First-principles data

- SrHg2In2 in I4/mmm: r²SCAN interband ε2 (0.5 eV) 29, interband ε2 (0.75 eV) 19, interband ε2 (1 eV) 18, interband ε2 (1.25 eV) 23, interband ε2 (1.5 eV) 30, interband ε2 (2 eV) 19